{"formula": "Ba3SrGa3", "sg": "No. 194", "xc": "DFT (r2SCAN)", "imaginary part of the interband dielectric function at 3 eV": 13, "imaginary part of the interband dielectric function at 5 eV": 3.7}